Simulation summary

We ran r2SCAN+rVV10 on BaAl₂Te₄ (I422) and found that its static dielectric constant is 9.8.